First-principles data

Crystal; System; Functional; Remark; Energy relative to the polar form [meV per 8-atom cell]
single HfOF2 sheet adopting the NbOI2 crystal structure; PE phase, fixed FE cell; r2SCAN+rVV10; "not checked against measurements; it has no polar well"; 0.0
single HfOCl2 sheet adopting the NbOI2 crystal structure; PE phase, fixed FE cell; PBEsol; "not checked against measurements; it has no polar well"; 0.0
an NbOI2-type monolayer of NbOClBr (Cl and Br on alternate bridges, with the metals paired across Cl); in a form with no polar shift, on the polar form's lattice; LDA; not checked against measurements; 0.47
an NbOI2-type monolayer of TaOFCl (Cl and F on alternate bridges, with the metals paired across Cl); in a form with the metals paired across the other halogen, from a polar start, on its own relaxed lattice; r2SCAN; "not checked against measurements; it has no polar well"; 760.52